With rVV10, we obtain for PtMo3Te5Se3 (space group Pm, no. 6) (remark: doubtful: the cell and its end members may not have kept one structure) a mixing enthalpy with respect to Pmm2 PtMo3Te8 and Pmm2 PtMo3Se8 of 3.736 meV/atom.